Computed values

- HgSe (P63/mmc): HSE06 theoretical VBM–CBM gap 0.00 eV; vs expt.: HgSe (F-43m): band gap 0.0 eV (zero-gap material)
- VSi (Fm-3m): PBEsol cell volume per atom 14.3 A^3/atom
- MgB2S4 (I4/m): PBEsol lowest q = 0 optical phonon frequency ν_opt (minus sign if imaginary) 54.82 cm-1, average ε∞ 5.721, mean long-wavelength refractive index 2.392, refractive index difference ne − no 0.253
- CsRbZnFeH6 (P3m1): LMBJ CBM effective mass 1.83 m₀
- hexagonal lanthanum oxysulfide, (0001)-plane biaxial strain: +1.5%: LDA (remark: without LO-TO splitting) top zone-centre optical mode 422 cm-1
- RbNiO6I (P312): PBEsol+U elastic constant C33 62.74 GPa, elastic constant C44 14.89 GPa, isotropic Poisson ratio (VRH) 0.285, vL (polycrystal) 4.660 km s⁻¹, shear sound speed (polycrystalline) 2.556 km s⁻¹, Debye temperature (elastic) 344.2 K
- AsS (C2/c): r2SCAN+D3(BJ) shortest As nearest-neighbor distance 2.228 angstrom
- AgInSb (I4mm): PBEsol lowest q = 0 optical phonon frequency ν_opt (minus sign if imaginary) 14.87 cm-1
- Sc6CrIr5 (Immm): PET-OMat-S (machine-learned potential) cell volume per atom 17.0 A^3/atom
- ZrAuIn (P4_2/mmc): EV93 average DOS within approximately ±0.4 eV of the Fermi level 0.722 states/eV per atom
- W2Fe3Si (P63/mmc), spins up-up-down: LDA (remark: doubtful) ΔE vs. the FM-start solution 49.40 meV per Fe atom
- Pb2HfO4 (I4/mmm): rSCAN cell volume per atom 15.2 A^3/atom